[HSE06] WIr8 in I4/mmm, no. 139, (001) face, 5.8 Å thick film (remark: doubtful: it includes the strain energy of another functional's geometry): specific surface energy = 3.70 J m-2
[HSE06] RhCoZnAl in F-43m, no. 216, (110) face, 4.1 Å thick film: electronic density of states near the Fermi level (within about 0.2 eV) = 0.373 states/eV per atom, spin polarisation near the Fermi level = 9.11 %, maximum local spin moment = 1.923 μB
[HISS] WCr2 in P63/mmc, (10-10) surface, 8.2 Å film (remark: doubtful: it includes the strain energy of another functional's geometry): specific surface energy = 3.65 J m-2
[SevenNet-0 (machine-learned potential)] La5NO2SeS3 in Cm, no. 8: formation energy per atom = -2.51 eV/atom
[PBEsol] CaNbIr2Al in I-4m2, no. 119, Sn_Al defect, 1 out of 5: substitution energy = 0.85 eV
[r2SCAN] Nb5Cu4Si4 in I4/m, no. 87, Ag_Cu defect, 1 out of 12: electronic density of states near the Fermi level (within about 0.4 eV) = 0.320 states/eV per atom
[PBEsol+DMFT] Ti2PtAl3 in P6_3/mmc, no. 194: largest persistent d-electron local moment in the paramagnet = 0.452 μB, maximum equal-time d-shell moment = 1.690 μB, ratio of the quasiparticle effective mass to the band mass = 1.356
[r2SCAN] MgTe, (010) film, about 14 Å thick, with Se for the outermost Te: IP = 5.90 eV
[rev-vdW-DF2] GeSb2S4 in R3m, no. 160, neutral Ge_S defect (site 2 of 4), periodic cell with 28 atoms: average outward breathing displacement of the defect's nearest neighbours = -0.157 Å, maximum host-atom displacement Δr_max = 0.257 Å
[LDA] tavorite-type HFeSO5, neutral v_O defect (site 2 of 3), periodic cell with 32 atoms (remark: not the ground state; doubtful: the moment doesn't fit the electron count, so bands are partly filled on this k-mesh): M_tot per cell = 18.32 μB, maximum local spin moment = 3.761 μB
[EV93] Mg6CoSn2 in P-62m, no. 189, Al_Mg defect (13-fold site), 1 out of 18: electronic density of states near the Fermi level (within about 0.4 eV) = 0.460 states/eV per atom
[PBEsol] Ru2Co3, slab model of the (001) surface, ~13 Å slab cut parallel to the {110} planes of the cubic parent structure: electronic density of states near the Fermi level (within about 0.2 eV) = 1.498 states/eV per atom, spin polarisation near the Fermi level = -16.27 %, maximum local spin moment = 1.462 μB
[r2SCAN+rVV10] ScNiAlO4 in Imma, no. 74, neutral Sc_Ni defect, periodic cell with 28 atoms (remark: not the ground state): M_tot per cell = 5 μB, maximum local spin moment = 1.626 μB
[PBEsol] Pt2Sn5, slab model of the (10-11) surface, approximately 8 Å thick, with Ge on the outermost Sn sites: average nearest-neighbor distance = 2.713 Å, height difference Δz between the highest and lowest atoms = 6.141 Å, d_NN between a substituted site and the rest of the film = 2.683 Å
[PBEsol] TiCoSi in P-62m, no. 189, Hf_Ti defect, 1 out of 9 (remark: doubtful: the average over energy may be far from the value at the Fermi level itself, and can even change the other way): electronic density of states near the Fermi level (within about 0.4 eV) = 0.706 states/eV per atom
[HSE06] ordered ZnS0.2Te0.8 in Imm2, no. 44, (100) face, 4.2 Å thick film: calculated minimum direct band gap = 3.383 eV
[PET-OMat-S (machine-learned potential)] HfCrP in Pnma, no. 62: volume = 14.4 Å³/atom
[HSE12s] cabriite (Pd2CuSn), neutral Sn_Cu defect (next to 2 Cu, 6 Pd and 4 Sn), periodic cell with 32 atoms: electronic density of states near the Fermi level (within about 0.4 eV) = 0.363 states/eV per atom
[PBEsol+DMFT] Ag7PdAl in Imm2, no. 44: largest persistent d-electron local moment in the paramagnet = 0.012 μB, maximum equal-time d-shell moment = 0.582 μB, ratio of the quasiparticle effective mass to the band mass = 1.003
[r2SCAN] Heusler ScAu2Al, (110) face, 6.9 Å thick film: work function = 4.06 eV
[HSE06] LaScZnIn in P42/mmc: incompressibility = 57 GPa
[r2SCAN50] Na3LuCl6 in R-3, no. 148, neutral Lu_Na defect (site 1 of 2), periodic cell with 30 atoms (remark: doubtful: the moment doesn't fit the electron count, so bands are partly filled on this k-mesh): calculated maximum gap around the Fermi energy = 7.563 eV, calculated electronic gap between occupied and empty levels = 0.000 eV, M_tot per cell = 1.5 μB, maximum local spin moment = 0.688 μB
[optPBE-vdW] HfTiGe in I4/mmm, no. 139, (001) face, 22.1 Å thick film (remark: doubtful: it includes the strain energy of another functional's geometry): specific surface energy = 1.89 J m-2
[r2SCAN] In4Sn in P4/nbm, no. 125: volume = 27.9 Å³/atom